r²SCAN+rVV10 gives one Ag adatom on graphene stretched biaxially by 3% a nearest-neighbor C distance at the lowest-energy site of 2.59 Å, a z_ad − z_top(clean) at the lowest-energy site of 2.62 Å, a net atomic charge from Bader analysis at the most stable site of 0.06 e and an absolute Hirshfeld spin moment of the adatom at its most stable site of 0.80 Bohr magnetons.